When cobalt on the aluminum site (6-fold site) in Al7Nb6 (space group R-3m) (site fraction 1/28) is calculated with DFT (PBEsol), the density of electronic states g(E) within roughly 0.4 eV on either side of the Fermi level is 0.576 states/eV per atom.